First-principles data

Q: What does r2SCAN give for rhombohedral YNi₂Cu [R3̄m]?
A: The mean Bader charge on yttrium atoms is 1.69 e, the mean Bader charge on nickel atoms is -0.65 e and the mean Bader charge on copper atoms is -0.38 e.